Calculated properties

HISS run on InGa3Se4 in Pm-3m finished: computed band gap = 0.00 eV
HSE06 run on MgPtIn, (100) surface slab, about 14 Å thick, with gallium in place of the outermost indium finished: computed band gap = 0.00 eV
LDA run on BaCuSi (11-20) in P-6m2, 6.2 Å thin film finished: computed band gap = 0.00 eV
PBEsol run on TlO3Cl in R3m, (11-20) surface, 11.9 Å film finished: computed band gap = 4.30 eV
LDA run on BSb in P42/mnm finished: computed band gap = 0.65 eV
PBEsol+D3+SOC run on In2Ga2S3Se in Cm, 2D slab, 1-layer slab finished: computed band gap = 1.87 eV
HISS run on MgRh3In2 in P-3m1 finished: computed band gap = 0.00 eV
HSE12s run on CoPdNi2 in P4/mmm finished: computed band gap = 0.00 eV